First-principles data

Calculations on the etch step (*Ge)GeH2F + HF(g) + H2O(g) → *GeH + GeH2F2(g) + H2O(g) (HF breaking the last Ge-Ge back bond, with H2O as the proton's relay) on Ge(111):H (1 H per top Ge) (periodic slab with a lateral area of 1.25 nm²) with HSE06-D3(BJ)//r²SCAN+rVV10 (remark: not checked against measurements) yield a ΔE$_{ads}$ of the co-adsorbed reactant pair (negative if favorable) of -0.91 eV, an E(separated products) − E(separated reactants) of 0.15 eV, a reaction energy before product desorption (relative to isolated reactants) of -0.41 eV and a total desorption energy of the two gaseous products of 0.56 eV.
With RPBE//r²SCAN+rVV10, we obtain for the etch step *Ga + *NH + HF(g) + H2O(g) → *Ga-F + *NH-H + H2O(g) (HF splitting its H-F bond over Ga and NH, with H2O as the proton's relay) on GaN(10$\bar{1}$0) surface with one NH$_{2}$ on every surface Ga atom and one H on every surface N atom (periodic slab with a lateral area of 0.99 nm²) (remark: not checked against measurements) a ΔE$_{ads}$ of the co-adsorbed reactant pair (negative if favorable) of -0.76 eV, an E(separated products) − E(separated reactants) of 2.10 eV, a ΔE$_{r}$ for the most favorable site identified (isolated reactants → isolated products) of 1.40 eV and a reaction energy before product desorption (relative to isolated reactants) of 1.70 eV.
Calculations on the etch step (*Ge)2(*GeH)Si(OH) + HF(g) + HF(g) → (*Ge)(*GeH)SiF(OH) + *GeH + HF(g) (HF breaking the Si-Ge back bond, with a second HF as the proton's relay) on Si0.5Ge0.5(100), with OH on each dimer's Si and H on its Ge, on alternate sides of the row (at the Si that starts bonded to O at 1.66, Ge at 2.39, Ge at 2.39 and Ge at 2.46 Å, whose 2.39 Å bond breaks, 1.22 nm² cell) with r²SCAN+rVV10 (remark: not checked against measurements; one random arrangement of the alloy) yield a ΔE$_{ads}$ of the co-adsorbed reactant pair (negative if favorable) of -1.43 eV, an E(separated products) − E(separated reactants) of -0.74 eV, a ΔE$_{r}$ for the most favorable site identified (isolated reactants → isolated products) of -0.90 eV and a reaction energy before product desorption (relative to isolated reactants) of -1.12 eV.
With HSE06-D3(BJ)//r²SCAN+rVV10, we obtain for the etch step *Ga + *OH + HF(g) + HF(g) → *Ga-F + HF(g) + H2O(g) (HF turning OH into H2O, with a second HF as the proton's relay) on hydroxylated β-Ga$_{2}$O$_{3}$(010) with 5.8 terminal and 5.8 bridging OH per nm² (periodic slab with a lateral area of 1.37 nm²) (remark: not checked against measurements) a ΔE$_{ads}$ of the co-adsorbed reactant pair (negative if favorable) of -1.44 eV, an E(separated products) − E(separated reactants) of 0.20 eV, a ΔE$_{r}$ for the most favorable site identified (isolated reactants → isolated products) of -0.38 eV and a reaction energy before product desorption (relative to isolated reactants) of -1.77 eV.
With RPBE//r²SCAN+rVV10, we obtain for the etch step (*O)3Si(OH) + HF(g) + HF(g) → (*O)3SiF + HF(g) + H2O(g) (HF replacing OH, with a second HF as the proton's relay) on amorphous SiO2 with 2.1 OSiMe3 and 2.1 OH per nm² (at the Si that starts bonded to O at 1.60, O at 1.61, O at 1.62 and O at 1.65 Å, whose 1.62 Å bond breaks, 1.45 nm² cell) (remark: not checked against measurements; one patch of a glass that a learned potential made; one site of one small amorphous model) a ΔE$_{ads}$ of the co-adsorbed reactant pair (negative if favorable) of -0.31 eV, an E(separated products) − E(separated reactants) of -0.22 eV, a reaction energy before product desorption (relative to isolated reactants) of 0.02 eV and a total desorption energy of the two gaseous products of -0.24 eV.
With RPBE//r²SCAN+rVV10, we obtain for the etch step (*O)SiF3 + HF(g) + HF(g) → *OH + HF(g) + SiF4(g) (HF breaking the last Si-O back bond, with a second HF as the proton's relay; once the site has reacted with 2 HF; the site also has a dative bond to *NH2) on NH$_{2}$/OH/NH-terminated a-Si$_{2}$N$_{2}$O (1.7, 3.4 and 3.4 groups/nm², respectively) (at the Si initially bonded to F at 1.64, 1.64 and 1.67 Å, N at 1.75 Å and O at 1.77 Å, breaking its 1.77 Å bond, 1.18 nm² cell) (remark: not checked against measurements; a proton is already shared or passed in the adsorbed state; one patch of a glass that a learned potential made; one site of one small amorphous model; other bonds change too; the reference surface relaxed to a lower form; the surface is metastable, as it has a lower form) a ΔE$_{ads}$ of the co-adsorbed reactant pair (negative if favorable) of -0.80 eV.
Calculations on the etch step *ZnF + *O + HF(g) + H2O(g) → *ZnF-F + *O-H + H2O(g), where F is shared with Zn and Zn (HF splitting its H-F bond over ZnF and O, with H2O as the proton's relay) on wurtzite-phase ZnO(10$\bar{1}$0) after fluorination, at 11.9 F per nm² (initial Zn coordination: O at 1.88, O at 1.93, O at 1.99, F at 2.05 Å, lateral cell area 1.34 nm²) with rev-vdW-DF2//r²SCAN+rVV10 (remark: not checked against measurements; the surface is metastable, as it has a lower form) yield a ΔE$_{ads}$ of the co-adsorbed reactant pair (negative if favorable) of -1.30 eV, an E(separated products) − E(separated reactants) of -0.72 eV, a reaction energy before product desorption (relative to isolated reactants) of -1.65 eV and an E$_{des}$ of the gaseous product of 0.92 eV.
Calculations on the etch step (*N)2TiF2 + HF(g) + H2O(g) → (*N)TiF3 + *NH + H2O(g) (HF breaking the Ti-N back bond, with H2O as the proton's relay; once the site has reacted with 1 HF; Ti in place of the reacting Si atom; the site also has a dative bond to *NH2) on β-Si$_{3}$N$_{4}$(0001) with surface densities of 6.0 NH$_{2}$/nm² and 6.0 NH/nm² (lateral cell area of 1.50 nm²) with rev-vdW-DF2//r²SCAN+rVV10 (remark: not checked against measurements; a proton is already shared or passed in the adsorbed state) yield a pre-reaction coadsorption energy of both molecules, negative when bound of -1.36 eV.
Calculations on the etch step (*Si)(*SiH)2SiH + H2O(g) + NH3(g) → (*Si)(*SiH)2Si(OH) + H2(g) + NH3(g) (H2O replacing H, with NH3 as the proton's relay) on Si(110):H (1 H per top Si) (periodic slab with a lateral area of 1.25 nm²) with HSE06-D3(BJ)//r²SCAN+rVV10 with a ωB97M-V cluster correction (remark: not checked against measurements) yield a ΔE$_{ads}$ of the co-adsorbed reactant pair (negative if favorable) of -0.56 eV, an E(separated products) − E(separated reactants) of -0.55 eV, a reaction energy before product desorption (relative to isolated reactants) of -0.65 eV and a total desorption energy of the two gaseous products of 0.09 eV.